* Sc4ZrIn (Pmmm): r2SCAN mean Bader charge (Sc) 0.96 e, mean Bader charge (Zr) -1.94 e, mean Bader charge (In) -1.90 e
* orthorhombic MoCoTeO6 (P21212): r2SCAN+U+rVV10 mean Bader charge (Co) 1.46 e, mean Bader charge (Mo) 2.76 e, mean Bader charge (Te) 2.47 e, mean Bader charge (O) -1.12 e
* C15 HfNi2 (Fd-3m): r2SCAN mean Bader charge (Hf) 1.45 e, mean Bader charge (Ni) -0.73 e
* orthorhombic LiO3 (Imm2): r2SCAN mean Bader charge (Li) 0.91 e, mean Bader charge (O) -0.30 e
* monoclinic Ga2Au3Te4 (C2/c): r2SCAN+rVV10 mean Bader charge (Au) -0.30 e, mean Bader charge (Ga) 0.73 e, mean Bader charge (Te) -0.14 e
* tetragonal SnPd6Hf (P4/mmm): r2SCAN mean Bader charge (Hf) 1.86 e, mean Bader charge (Pd) -0.45 e, mean Bader charge (Sn) 0.82 e
* tetragonal SnPd4La2Sb3 (P-4m2): r2SCAN mean Bader charge (La) 1.61 e, mean Bader charge (Pd) -0.75 e, mean Bader charge (Sn) 0.22 e, mean Bader charge (Sb) -0.15 e
* monoclinic C20H18O2 (P21/c): r2SCAN+rVV10 mean Bader charge (C) 0.07 e, mean Bader charge (H) 0.05 e, mean Bader charge (O) -1.16 e